Simulation summary

HSE predicts that the Zr 3d5/2 core level of Zr3Cu4Si2 [P-62m] has a binding energy below the Fermi energy of 178.19 eV.

HSE gives the XPS Sn 3d5/2 signal of SnAuY2 [Amm2, orthorhombic] a binding energy below the Fermi energy of 481.67 eV.